DFT results

BaCa(O2)2 (P-1), (110) surface, ending in O over O and BaCa, from the bulk band edges
functional: HSE06
E_vac − E_CBM: 0.06 eV

chromyl fluoride (100) surface (No. 14), outermost layer F, subsurface F and Cr, from the bulk band edges
functional: r²SCAN+rVV10
E_vac − E_CBM: 6.05 eV

GeSbTe3 (10-14) surface (No. 148), outermost layer Te, subsurface Te, Sb and Ge, from the bulk band edges
functional: HSE06
E_vac − E_CBM: 4.38 eV

pyrochlore lutetium titanate (110) surface, outermost layer a half-occupied layer of LuTi, subsurface 2 O, from the bulk band edges
functional: HSE06
E_vac − E_CBM: 2.76 eV

Ge3Si13 (-211) surface (No. 1), outermost layer Ge2Si6, subsurface GeSi7, from the bulk band edges
functional: r2SCAN
E_vac − E_CBM: 4.29 eV

K4ThMo4O16 (I41/a), (100) surface, ending in O (out of MoO) over K, O, Mo (out of MoO) and 2 O, from the bulk band edges
functional: HSE06
E_vac − E_CBM: 2.45 eV

AgBaSF (100) surface (No. 129), outermost layer AgBaSF, subsurface AgBaSF, from the bulk band edges
functional: r2SCAN
E_vac − E_CBM: 2.39 eV

α-Zn2V2O7 (C2/c), (11-1) surface, ending in O over O and ZnO, from the bulk band edges
functional: HSE06
E_vac − E_CBM: 4.16 eV

AgCa5O6 (131) surface (No. 12), outermost layer AgCa5O6, subsurface AgCa5O6, from the bulk band edges
functional: r2SCAN
E_vac − E_CBM: 3.34 eV

Be2PN3 (100) surface (No. 36), outermost layer Be, subsurface N, from the bulk band edges
functional: r2SCAN
E_vac − E_CBM: 1.13 eV

MoSc6O12 (10-11) surface (No. 148), outermost layer 2 O, subsurface Sc, from the bulk band edges
functional: HSE06
E_vac − E_CBM: 4.11 eV

B20 osmium monosilicide (100) surface, outermost layer Os, subsurface Si, from the bulk band edges
functional: HSE06
E_vac − E_CBM: 3.80 eV